A sheet of SbSe2 (space group P-3m1) (1 layer) was studied in HSE06+D3(BJ), where its density of states within about 0.2 eV of the Fermi energy equals 0.592 states/eV per atom.
A Ge-for-Ga substitution in Ca3GaO (space group Pm-3m, no. 221) (on 1 of 8 sublattice sites) was studied in HSE06 (remark: doubtful), where its substitution energy E_sub equals -0.80 eV.
The neutral Mg self-interstitial in MgY2Ni (space group P4/mmm, no. 123) (cell size N_atoms = 32) was studied in r²SCAN, where its largest displacement magnitude among host-lattice atoms equals 3.233 Å.
Within rVV10, a neutral S vacancy (site 5 of 6) in WVS3Te (space group P3m1, no. 156) (36-atom supercell, elemental reference states) is found to have a formation enthalpy of 1.31 eV.
Within PBEsol, MgIrGe (100) (space group P4/nmm, no. 129) (10.2 Å thick film) is found to have a surface energy per unit area of 1.42 J/m².
Hf4NiSi (space group P4/mcc, no. 124) was studied in r²SCAN, where its density of states within about 0.4 eV of the Fermi energy equals 0.890 states/eV per atom.
Within MS-B86bl, a neutral Ni antisite on the Si site in SrNi3Si2 (space group P63/mmc, no. 194) (cell size N_atoms = 36) is found to have a density of states within about 0.4 eV of the Fermi energy of 0.507 states/eV per atom.
Within HSE06, Ta3Mo2 (space group I4/mmm, no. 139) (remark: doubtful: it includes the strain energy of another functional's geometry) is found to have a formation energy of -0.19 eV atom⁻¹.
Within LDA, a neutral Rh antisite on the Co site in Rh2CoAl4 (space group P4/mmm, no. 123) (28-atom supercell, elemental reference states) (remark: doubtful: it includes the strain energy of another functional's geometry) is found to have a formation enthalpy of -0.99 eV.
Within r²SCAN, a Tl-for-In substitution (site 1 of 2) in HfTiNi2Cu2In2 (space group P-4m2, no. 115) (on 1 of 8 sublattice sites) is found to have a substitution energy E_sub of 0.96 eV.
RbInPo (110) (space group Cmcm, no. 63) (8.9 Å thick film) was studied in r²SCAN, where its electron affinity equals 3.67 eV.
Within r²SCAN, magnesium oxide (space group Fm-3m, no. 225) is found to have a strong-absorption edge at α = 10 × 10⁴ cm⁻¹ of 6.402 eV, an optical reflectance for 589 nm light of 6.693 %, an optical constant n at 589 nm of 1.698, a k (589 nm) of 0.000, an optical constant n at 193 nm of 1.957 and a k (193 nm) of 0.155. In experiments on it, the refractive index is 1.74 (periclase, visible light).
The (10-10) surface of TaAu5 (space group P-62m) (17.1 Å film) was studied in vdW-DF3-opt2, where its vacuum work function equals 5.44 eV.
Within HSE06, EuGa2Al2 (space group I4/mmm, no. 139) is found to have a density of states within about 0.4 eV of the Fermi energy of 0.271 states/eV per atom, a spin polarisation near the Fermi level of 14.34 % and a largest local spin magnetic moment μ_spin of 6.971 Bohr magnetons.
barium zirconate (space group I4/mcm, no. 140) was studied in r²SCAN, where its bulk modulus B_0 equals 159 GPa.
Within rMS-RPBEl, SrCuInSe3 (space group P21/m, no. 11) is found to have a computed lowest direct band-gap energy E_dir of 0.429 eV.